Computed values

* amorphous phase of InGaZnO4 (270 K/ps quench), metal atom (of those within 4 Å) whose 1s level changes most at an O vacancy (charge +2): r²SCAN ΔSCF (remark: not checked against measurements; a learned potential made the glass; without the cell's charged background, about 0.2 eV higher per unit of positive charge; most sites include a lasting rearrangement of the glass) mean Zn 2p core-level binding-energy shift over the 5 sites bonded to 3 O (relative to the Zn mean in the defect-free film) 0.57 eV, mean Zn 2p core-level binding-energy shift over the 6 sites bonded to 4 O (relative to the Zn mean in the defect-free film) 0.41 eV